Calculated properties

hydroxylated α-cristobalite SiO2(101) (single silanols, 4.9 OH/nm²), band of the symmetric Hf-Cl stretch of Cl bonded to Hf (one mode per cell) at the reacting site after the step Zn-O-H* + HfCl4 → Zn-O-HfCl3* + HCl (earlier: ZnMe2 binds at O-H and loses Me as CH4, then H2O replaces the grafted group's Me with OH, releasing CH4), 1.6 nm² cell by r²SCAN+rVV10 (remark: the product may have lower forms; less sure, as it couples to atoms that were held) => portion of the band attributable to the stated motion 78 %